First-principles data

Crystal & Space group & Case & Functional & Remark & Result \\
\hline
aqueous C2H5NO2 & - & singlet, protonated at amine N; ligand, in any protonation state: glycinate & ωB97M-V/SMD//B3LYP-D4 with no outer waters & - & HOMO level -9.966 eV; LUMO energy (may be a diffuse state) 1.012 eV; solvation free energy (continuum model) -195.6 kJ mol⁻¹; μ 15.44 D \\
Ti(0001) with 0.8 Cl per nm² on its terrace & - & etch step *TiCl2 + *Cl → TiCl3(g) (the Ti is an adatom, and takes Cl from the terrace), 1.19 nm² cell & r2SCAN+rVV10 & not checked against measurements; other bonds change too; r2SCAN+rVV10's magnetism here may be an artefact & reaction energy to the adsorbed products, before desorption 0.11 eV \\
NaPt3O4 & Pm-3n & r2SCAN-relaxed structure & r2SCAN + SOC + Boltzmann transport with a constant mean free path & not checked against measurements & orbital MR (B ⊥ I, Bλ = 100 T nm, three-axis average) 1.0 %; orbital MR (B ⊥ I, Bλ = 1000 T nm, three-axis average) 31 %; orbital Δρ∥/ρ0 averaged over three axes at Bℓ = 100 T·nm 0.034 %; orbital Δρ∥/ρ0 averaged over three axes at Bℓ = 1000 T·nm 0.49 % \\
InGaZnO4 & P2/m & Mg on Zn's site next to interstitial O, Ga and Zn ordered in rows, charge +2, C1 symmetry & HSE06 at r2SCAN's lattice & - & d_min(O–O) at the defect 1.418 Å; average distance between the defect Mg atom and 3 neighboring O atoms 1.939 Å \\
gaseous IrCp(C2H4)2 & - & name: (cyclopentadienyl)bis(ethylene)iridium & ωB97M-V//ωB97X-D3(BJ) & the ion is at best metastable & C 2p contribution to the orbital occupied by the extra electron at the optimized anion geometry 48 %; Ir 5d contribution to the orbital occupied by the extra electron at the optimized anion geometry 40 %; residual weight of the relaxed anion's extra-electron orbital after projecting out the occupied free-atom shells 5 %; r.m.s. radius of the attached electron's orbital in the geometry-optimised anion 2.2 Å \\
beta-Ga2O3 & C2/m & C on O's site, threefold (two tetrahedral Ga neighbors) O site, charge +4, C relaxed off the site, like an interstitial beside a vacancy, no free-carrier scattering, averaged over directions & r2SCAN + T-matrix and Boltzmann transport & this method missed its lab check on dopants that give free carriers; the defect's scattering is probably a little low; rough, as a distortion around the defect is nearly unstable & lattice thermal conductivity at 300 K for a defect concentration of 1 × 10¹⁷ cm⁻³ 18.7 W m⁻¹ K⁻¹; κph (T = 300 K, n_def = 1 × 10¹⁸ cm⁻³) 18.4 W m⁻¹ K⁻¹; lattice heat conductivity for 1 × 10¹⁹ defects per cubic centimeter at 300 K 16.3 W m⁻¹ K⁻¹; lattice thermal conductivity κL (300 K, 1e20 defects/cm³) 9.57 W m⁻¹ K⁻¹; phonon heat conductivity for 1 × 10²¹ defects per cubic centimeter at 300 K 4.04 W m⁻¹ K⁻¹ \\
hydrogenated amorphous silicon carbonitride (SiCN:H) with 21% H (modelled as Si46N32C26H28) & - & reaction Si-N + H2O → Si-OH + H-N of one molecule with one Si-N bond, at one 1.81 Å bond picked as typical, with the attacked Si bonded to 3 N and 1 C, and the leaving N to 3 Si at angles of 113° and 121° to the bond, in the product & r2SCAN+rVV10 & the glass is a bond-switching model; other bonds change too & net atomic charge on the attacked Si (Bader) 3.05 e; partial charge (Bader) on the leaving N -1.95 e; atoms-in-molecules (AIM) net charge of the molecule's oxygen -1.44 e; partial charge (Bader) on the transferred H 0.44 e \\
bixbyite indium(III) oxide & Ia-3 & Cu_In, S6 site of the In sublattice, net charge +2, 1x10^20 defects per cm^3, ignoring scattering by free electrons and holes & PBEsol (partly with r2SCAN force constants) + T-matrix and Boltzmann transport & the same calculation in r2SCAN missed its lab check on dopants that give free carriers; the defect's scattering is probably a little low; sensitive to a small gap between the defect's levels & lattice thermal conductivity κL at 300 K for a boundary mean free path of 20 nm 3.32 W m⁻¹ K⁻¹; lattice thermal conductivity κL at 300 K for a boundary mean free path of 100 nm 5.48 W m⁻¹ K⁻¹; lattice thermal conductivity κL at 300 K for a boundary mean free path of 1000 nm 9.18 W m⁻¹ K⁻¹ \\
gaseous MoOF⁻ & - & triplet, anion of: fluorooxomolybdenum & ωB97X-D3(BJ) & - & ω_1 (harmonic, 3 modes in ascending order) 144 cm⁻¹; ω_2 (harmonic, 3 modes in ascending order) 570 cm⁻¹; ω_3 (harmonic, 3 modes in ascending order) 993 cm⁻¹ \\
Ca3Cu2Al7 & R-3m & r2SCAN structure & r2SCAN & - & Fermi velocity averaged over the Fermi surface 7.19 ×10⁵ m/s \\
amorphous multicomponent oxide with In, Ga and Zn cations in a mole ratio of 2:1:1 & - & O atom (bonded to 2 In and 2 Zn; 2.49 Å from the defect) at interstitial H (charge -1; as H on metal; nearest metals Zn at 1.7 Å, In at 1.9 Å, In at 2.6 Å, Zn at 2.7 Å and In at 3.0 Å) & r2SCAN & such values missed their lab check; a learned potential made the glass; usually not the lowest form at this charge & ¹⁷O NMR quadrupolar coupling parameter C_Q 3.11 MHz; η (EFG) 0.05 \\
GaN in the layered hexagonal phase, with the layers constrained to be flat & - & film constrained in plane to the (0001) net of the wurtzite phase, equibiaxial strain -2% & PBEsol & not checked against measurements & relative energy with respect to the wurtzite film 672.4 meV per formula unit \\